First-principles data

At the DFT-HSE06 level, Ag4AsBa2Sb3Sr2 (Cm, No. 8) shows a formation energy per atom of -0.89 eV atom⁻¹.